Cu2TaNbO6 (C2/m)
functional: MACE-MPA-0 (machine-learned potential)
GH: 23.56 GPa
Young's modulus (Voigt–Reuss–Hill average): 62.10 GPa
frequency of the highest optical mode at Γ in the computed cell: 863.9 cm-1
ΔH_mix relative to CuNbO3 (C2/m) and CuTaO3 (C2/m): 4.190 meV atom⁻¹
νH: 0.318
longitudinal sound velocity vl (polycrystalline): 3.953 km/s

Ca2Ga2In (Immm)
functional: PET-MAD-S 1.6 (machine-learned potential)
GH: 24.36 GPa
Young's modulus (Voigt–Reuss–Hill average): 61.35 GPa
νH: 0.259
longitudinal sound velocity vl (polycrystalline): 4.111 km/s
transverse acoustic velocity vT in polycrystalline form: 2.344 km/s
Debye temperature from elastic constants: 265.1 K